Computed values

crystal, space group, system, method, result
HgGeSe(100) slab, "P2₁/m, #11", 11.8 Å thick film, HISS+SOC, vacuum work function 4.1 eV
Y₃Pd(100) slab, "Pnma, #62", 3.5 Å thick film, MACE-MPA-0 (machine-learned potential), surface energy σ 1.1 J m-2